At the r2SCAN+SOC level, monoclinic HfTiN2Se [C2/m, no. 12] (remark: doubtful: it includes the strain energy of another functional's geometry) shows an energy of mixing from Ti2N2Se and Hf2N2Se in the P-3m1 structure of 18.57 meV/atom.